crystal & system & theory & remark & NQCC C_Q for ¹⁷O [MHz] \\
\hline
amorphous In-Zn oxide (In:Zn = 5:1) & O atom (bonded to 4 In; 3.42 Å from the defect) at interstitial H (charge -1; as H on metal; nearest metals In at 1.8 Å, In at 2.1 Å, In at 2.8 Å, In at 3.1 Å and In at 3.2 Å) & LAK on r2SCAN geometries & such values missed their lab check; a learned potential made the glass; usually not the lowest form at this charge & 1.34 \\